First-principles data

Task: estimate the WC result for tetragonal BaMgOPb2 (P4/mmm, #123).
Answer: elastic constant C33 137.6 GPa, elastic constant C44 14.33 GPa, Poisson's ratio (Hill average) 0.295, longitudinal speed of sound in a polycrystal 3.328 km/s, transverse speed of sound in a polycrystal 1.794 km/s and elastic Debye temperature 199.2 K

Task: estimate the DFT (PBEsol) result for monoclinic BeCuGaSe3 (Cm, #8).
Answer: mean electron effective mass 0.12 electron masses

Q: What does DFT (LDA) give for cubic Ba2MgO6Se (Fm-3m, #225)?
A: The elastic constant C44 is 113.4 GPa, the Poisson's ratio (Hill average) is 0.243, the longitudinal speed of sound in a polycrystal is 6.315 km/s, the transverse speed of sound in a polycrystal is 3.681 km/s and the elastic Debye temperature is 528.1 K.

Q: What does DFT (PBEsol) give for orthorhombic Li2NaSb (Amm2, #38) (remark: without LO-TO splitting)?
A: The highest zone-center phonon frequency is 402 cm⁻¹.

Q: What does DFT (PBEsol) give for monoclinic NiV4 (C2/m, #12) (+3% biaxial strain parallel to (001), zero out-of-plane strain)?
A: The lowest optical phonon at the zone centre (negative if imaginary) is 115.6 cm⁻¹.

Task: estimate the EV93 result for tetragonal Na2O2Zn (I4/mmm, #139).
Answer: mean electronic relative permittivity 3.039 and long-wavelength refractive index (mean over directions) 1.743

Task: estimate the DFT (PBEsol) result for cubic Al3As4Ga (P-43m, #215) (+1.5% equibiaxial strain in (001)).
Answer: volume 23.3 Å³ per atom

Q: What does DFT (r2SCAN) give for tetragonal NbO4Y (+0.75% [001] uniaxial strain)?
A: The mean transverse strain is -0.134 %.